Simulation summary

- sarcopside-type iron(II) phosphate, (102)-oriented surface: r2SCAN surface formation energy 0.61 J m⁻²